Calculations on WSSe [P-6m2] (P-6m2 order with 5% unlike pairs) with GFN1-xTB (tight binding) yield an energy relative to the P3m1 ordering of 5.196 meV/atom.

Calculations on CrTiNbN3 [P-3m1] (P-3m1 order with 0% unlike pairs) with PET-OMat-S (machine-learned potential) yield an energy relative to the P3m1 ordering of 12.88 meV/atom.

With DFT-LDA, we obtain for PtSSe [Cm] (ordered Cm structure) (remark: doubtful: it includes the strain energy of another functional's geometry) an energy relative to the P3m1 ordering of 1.878 meV/atom.

Calculations on Zn2SeTe [P1] with Stillinger-Weber (force field) yield an energy relative to the P3m1 ordering of -5.167 meV/atom.

With revPBE, we obtain for TaNbVN₃ [P6̄m2] (P6̄m2 chemical order, 14% hetero-pairs) (remark: doubtful: it includes the strain energy of another functional's geometry) an energy relative to the P3m1 ordering of -0.307 meV/atom.

With GGA-PBEsol, we obtain for GaScN₂ [R3̄m] an energy relative to the P3m1 ordering of 6.644 meV/atom.